Simulation summary

crystal, space group, functional, result
Sc6Fe2Sn, Immm, r²SCAN, Sn 5p orbital occupancy per atom 3.5; centroid of the occupied Sn 5p PDOS (EF = 0) -2.57 eV
O8 Pa1 V2 Y1, "I-4m2, tetragonal", r²SCAN, V 3d orbital occupancy per atom 3.0; VBM-referenced center of mass of the occupied V 3d partial DOS -5.06 eV; O 2p orbital occupancy per atom 4.8; VBM-referenced center of mass of the occupied O 2p partial DOS -5.29 eV
Al2 As3 In1, "Cc, monoclinic", r²SCAN+rVV10, In 5s orbital occupancy per atom 1.0; VBM-referenced center of mass of the occupied In 5s partial DOS -5.63 eV; In 5p orbital occupancy per atom 1.7; Al 3p orbital occupancy per atom 1.7; As 4s orbital occupancy per atom 1.4; VBM-referenced center of mass of the occupied As 4s partial DOS -10.69 eV
Y2MnAuC, P4/mmm, r²SCAN, C 2p orbital occupancy per atom 3.5; centroid of the occupied C 2p PDOS (EF = 0) -2.73 eV